Computed values

β-Si3N4(0001) slab carrying 6.0 OH and 6.0 NH surface groups per nm², tricarbonyl(trimethylenemethane)ruthenium adsorbed on a full inhibitor layer of (dimethylamino)trimethylsilane (bound by SiMe3(NMe2) + H* → SiC3H9* + C2H7N; 2.0 per nm²), less one molecule per cell,, supercell area 1.50 nm², p_gas = 10 Pa
functional: transition-state theory on r²SCAN+rVV10
remark: not checked against measurements; the slab has a lower form; with estimated vibrations
log10 of the equilibrium fractional coverage by the intact molecule, ignoring reactions (250 °C): -7.7

amorphous SiO2 with 4.1 OH per nm², bis(ethylcyclopentadienyl)ruthenium adsorbed on a full inhibitor layer of (dimethylamino)trimethylsilane (bound by SiMe3(NMe2) + H* → SiC3H9* + C2H7N; 2.8 per nm²), 1.45 nm² cell, gas at 10 Pa
functional: transition-state theory on rev-vdW-DF2//r²SCAN+rVV10
remark: not checked against measurements; one patch of a glass that a learned potential made; the slab has a lower form; with estimated vibrations
log10 of the equilibrium fractional coverage by the intact molecule, ignoring reactions (250 °C): -9.8

pristine Ru(0001), (cyclopentadienyl)trimethoxohafnium adsorbed on a full inhibitor layer of butanethiol (bound by BuSH → C4H9S* + ½ H2; 5.7 per nm²), supercell area 1.57 nm², p_gas = 10 Pa
functional: transition-state theory on optB88-vdW//r²SCAN+rVV10
remark: not checked against measurements; with estimated vibrations
log10 of the equilibrium fractional coverage by the intact molecule, ignoring reactions (250 °C): -8.5